Task: estimate the a mean-field microkinetic model on rev-vdW-DF2 (worse than guessing on published processes) result for thermal ALD of Ir on Ir(111) from Ir(acac)(CO)2, then Si2H6 (doses: 10 Pa for 2 s then 100 Pa for 10 s, with 5 s purges, acac: acetylacetonate) (remark: this model missed its lab check; the model has no sink for the precursor's carbon, so any that stays limits growth; no growth of Ir, with solid SiC favoured; that may be false, as this functional puts deposition too far uphill).
Answer: net Ir GPC at 200 °C 0.00 atoms/nm²